Q: What does r²SCAN+rVV10 give for a C atom (in C4H8O; bonded to 2 H and 2 C; one of 2 alike) of reacted butanal (inserted into a surface Si-O bond) on amorphous SiO2 with a surface fluorine density of 4.1 nm⁻² (adsorbate coverage of 0.69 per nm²) (remark: one small patch, and a learned potential made the glass; the surface is metastable, as it has a lower form; other products may be lower)?
A: The d(C–H) is 1.09 Å, the C-C bond length (min) is 1.51 Å, the upper end of the C–C bond-length range is 1.52 Å and the height above the topmost non-hydrogen atom of the adsorbate-free surface is 0.2 Å.